First-principles data

MgTe, (11-20)-oriented film, approx. thickness 9 Å, Se instead of the outermost Te
functional: LAK
calculated Eg: 3.50 eV

w-BN, (10-10) face, 13.2 Å slab
functional: RPBE
calculated Eg: 3.92 eV
observed: bulk BN (hexagonal, P63/mmc): band gap 5.9 eV